Calculated properties

Task: estimate the r2SCAN+rVV10 result for tetragonal SrTiO3 (I4/mcm).
Answer: formation enthalpy -3.53 eV per atom
In the lab, SrTiO3 (Pm-3m) shows a formation enthalpy of -1672.4 kJ/mol (298 K).

Task: estimate the DFT-r2SCAN result for Hf3ZrAsN4Te (P-3m1).
Answer: formation enthalpy -1.59 eV per atom

Task: estimate the DFT-r2SCAN result for Mg2Cu (Fddd).
Answer: formation enthalpy -0.10 eV per atom
Experimentally, Mg2Cu (Fddd) has a formation enthalpy of -28.8 kJ/mol, or -0.0995 eV/atom (298 K).

Q: What does DFT-HSE06 give for PbBiO2(NO3) (C2221)?
A: The formation enthalpy is -0.83 eV per atom.